Task: estimate the DFT-HSE06 result for near-interfacial V_O defect with one N atom added, a-SiO₂ on a-InGaZnO₄, model #2 (0.5 angstroms inside the InGaZnO₄ (amorphous) from interface 2) (remark: one site in one model; this method missed its lab check).
Answer: E_t − E_v (+1/-1), a-InGaZnO₄ 1.52 eV

Q: What does HISS give for O vacancy in the vicinity of the a-InGaZnO₄/a-Al₂O₃ interface (6.4 angstroms inside the InGaZnO₄ (amorphous) from interface 1) (remark: one site in one model; the glass itself may hold the carrier; the defect moves or rebonds away from this site; a lower structure may be missing; the same calculation in HSE06 missed its lab check)?
A: The E_t − E_v (+2/0), a-InGaZnO₄ is 3.55 eV.